Calculated properties

Q: What does r2SCAN+rVV10 give for Na2ZnTe2 (C2/m)?
A: The net magnetic moment μ is 0.00 μ_B/atom.

Q: What does r²SCAN give for Tl2O (R-3m)?
A: The net magnetic moment μ is 0.00 μ_B/atom.

Task: estimate the r²SCAN result for ZnPtTeO6 (P321).
Answer: net magnetic moment μ 0.00 μ_B/atom

Q: What does optB86b-vdW give for GaGeCl3 (R-3)?
A: The net magnetic moment μ is 0.00 μ_B/atom.

Q: What does r2SCAN+rVV10 give for Be (R-3m)?
A: The net magnetic moment μ is 0.00 μ_B/atom.

Task: estimate the GGA-PBE result for CrFeCo2B2 (Fmm2).
Answer: net magnetic moment μ 0.66 μ_B/atom

Q: What does r²SCAN give for Cs2W2O7 (P2_1/c)?
A: The net magnetic moment μ is 0.00 μ_B/atom.

Task: estimate the r2SCAN+rVV10 result for SrPbCl4 (Pmn2_1).
Answer: net magnetic moment μ 0.00 μ_B/atom

Q: What does GGA-PBEsol give for Ti3SnC (Pm-3m)?
A: The net magnetic moment μ is 0.00 μ_B/atom.

Task: estimate the HSE result for HgGaF4 (P-1).
Answer: net magnetic moment μ 0.00 μ_B/atom

Task: estimate the GGA-PBEsol result for SrTlPb2 (P4/mmm).
Answer: net magnetic moment μ 0.00 μ_B/atom

Task: estimate the r2SCAN+rVV10 result for KAuF6 (R-3).
Answer: net magnetic moment μ 0.00 μ_B/atom

Q: What does r²SCAN give for HP-LaPdSn?
A: The net magnetic moment μ is 0.00 μ_B/atom.

Task: estimate the r2SCAN+U result for MgNiF6 (P312).
Answer: net magnetic moment μ 0.00 μ_B/atom

Task: estimate the r²SCAN result for chalcopyrite MgGeAs2.
Answer: net magnetic moment μ 0.00 μ_B/atom

Q: What does rev-vdW-DF2 give for NaCuO (Cmcm)?
A: The net magnetic moment μ is 0.00 μ_B/atom.